Computed values

perovskite SrTiO3 with 4 Ca for Sr in 8 formula units, one quasi-random cell, (110) film at 0% biaxial strain, space group Pm, pseudocubic axes a ≤ b by DFT (PBEsol) (remark: not checked against measurements; the perovskite cell's tilts and polarity may come from its cation order; for one orientation of the dopants) -> average cation–anion–cation bond angle between linked octahedra 160.2 deg, largest deviation of α, β or γ from 90° 0.1 deg